DFT results

formula; space group; case; method; average nearest-neighbour interatomic distance [angstrom]; minimum distance from Ga to its nearest neighbors [angstrom]; longest Ga bond length in the first coordination shell [angstrom]
InGaAs2; R3m; -4.5% biaxial strain in the (0001) plane, other dimensions held; PBE; 2.489; 2.436; 2.464